Calculated properties

When 2H-MoTe2 (P63/mmc) (-0.75% biaxial strain in the (11-20) plane) is calculated with rVV10 (remark: doubtful), the CBM effective mass is 0.53 m₀.
When CdH$_{12}$TeO$_{9}$ (R3) (at 3 GPa) is calculated with TPSS (remark: doubtful), the CBM effective mass is 1.87 m₀.
We ran OFR2 on MgBa$_{2}$SeO$_{6}$ (Fm$\bar{3}$m) and found that its CBM effective mass is 0.29 m₀.
When BiAgBaTe$_{3}$ (P2$_{1}$/m) is calculated with r2SCAN meta-GGA, the CBM effective mass is 0.25 m₀.
When C5FeO5 (C2/c) (at 4 GPa) is calculated with r2SCAN+rVV10, the CBM effective mass is 3.42 m₀.
When GeBr4 (I-42m) (at 6 GPa) is calculated with r2SCAN+D3(BJ), the CBM effective mass is 0.63 m₀.
When Bi$_{2}$Si$_{2}$O$_{7}$ (C2/m) is calculated with DFT (PBEsol), the CBM effective mass is 0.72 m₀.
When Ta$_{2}$LiNaS$_{4}$ (P$\bar{3}$m1) is calculated with r2SCAN+D3(BJ), the CBM effective mass is 0.52 m₀.
When M'-TaLuO$_{4}$ (+1.5% biaxial strain in the (010) plane, other dimensions held) is calculated with r2SCAN meta-GGA, the CBM effective mass is 2.13 m₀.
When orthoenstatite-type MgGeO$_{3}$ is calculated with rev-vdW-DF2, the CBM effective mass is 0.37 m₀.
We ran rVV10 on Kr (Im$\bar{3}$m) (at 2 GPa) and found that its CBM effective mass is 0.38 m₀. In experiments on Kr (solid, Fm-3m) at ambient pressure, the electron mass is 0.5 m_e (from Wannier series of methyl iodide impurity, impurity absorption spectra).
When GaAlLi$_{2}$Se$_{2}$Te$_{2}$ (P1) is calculated with AM05, the CBM effective mass is 0.19 m₀.
When TiZrGe$_{2}$O$_{8}$ (I$\bar{4}$) (+1.2% biaxial strain in the (001) plane) is calculated with mBJ (remark: doubtful), the CBM effective mass is 4.79 m₀.
When CdAuAgSiS$_{4}$ (I$\bar{4}$) is calculated with HSE06 hybrid DFT, the CBM effective mass is 0.20 m₀.
We ran DFT-LDA on C$_{4}$H$_{12}$Br$_{6}$O$_{4}$Ta$_{2}$ (P$\bar{1}$) (at 1 GPa) (remark: doubtful) and found that its CBM effective mass is 5.61 m₀.
When NbNaS$_{2}$ (P$\bar{6}$m2) (-1% biaxial strain in the (0001) plane) is calculated with LDA+SOC, the CBM effective mass is 0.49 m₀.
We ran r2SCAN+rVV10 on CrLaH$_{6}$ (R$\bar{3}$m) (remark: not the ground state) and found that its CBM effective mass is 0.45 m₀.
When Ge$_{2}$Sn$_{3}$S$_{2}$Se$_{8}$ (P3m1) is calculated with r2SCAN+D3(BJ) (remark: doubtful: the gap is so narrow that the bands may be inverted), the CBM effective mass is 0.66 m₀.
When AlNa$_{2}$H$_{5}$ (P4/mmm) (+2.4% biaxial strain in the (110) plane) is calculated with HSE06 hybrid DFT, the CBM effective mass is 0.44 m₀.
We ran DFT-LDA on ZnNaF$_{3}$ (R3c) and found that its CBM effective mass is 0.46 m₀.
When Zn3PbHg2S6 (P1) is calculated with r2SCAN+SOC, the CBM effective mass is 0.27 m₀.
When TiCdCl$_{6}$ (R$\bar{3}$) is calculated with DFT (PBEsol), the CBM effective mass is 1.38 m₀.
When CuH$_{4}$WNTe$_{4}$ (I$\bar{4}$) is calculated with r2SCAN+D3(BJ) (remark: doubtful), the CBM effective mass is 0.78 m₀.
When MnCdSe$_{2}$ (Cm) (-0.8% biaxial strain in the (001) plane) is calculated with r2SCAN meta-GGA, the CBM effective mass is 0.17 m₀.
We ran HSE06 hybrid DFT on chalcopyrite AlCuTe$_{2}$ (+3% biaxial strain in the (001) plane, other dimensions held) and found that its CBM effective mass is 0.13 m₀.
When Bi$_{2}$Se$_{3}$ (P$\bar{3}$m1) is calculated with rev-vdW-DF2, the CBM effective mass is 0.12 m₀. In the lab, Bi2Se3 (trigonal, R-3m) shows an electron mass of 0.15 m_e (density-of-states).
We ran HSE06 hybrid DFT on Y2Se3 (P-3m1) (+0.75% shear strain between [1-100] and [0001]) (remark: doubtful) and found that its CBM effective mass is 0.37 m₀.
We ran DFT (PBEsol) on R-Nb$_{2}$O$_{5}$ and found that its CBM effective mass is 0.58 m₀. Experimentally, Nb2O5 (phase not stated) has an electron mass of 3 m_e (density-of-states).
We ran r2SCAN meta-GGA on SnMg$_{4}$Se$_{5}$ (R$\bar{3}$m) (+3.38% shear strain between [0001] and [11-20]) (remark: doubtful) and found that its CBM effective mass is 0.29 m₀.
We ran r2SCAN+D3(BJ) on C6H2B2Cl2S4 (P-1) (at 2 GPa) (remark: doubtful) and found that its CBM effective mass is 3.08 m₀.
When Nb$_{2}$SbO$_{7}$F (Cmmm) (+3% biaxial strain in the (001) plane) is calculated with DFT (PBEsol), the CBM effective mass is 0.28 m₀.
We ran MS0 on BaSeP$_{2}$O$_{8}$ (C2/m) (remark: doubtful) and found that its CBM effective mass is 1.01 m₀.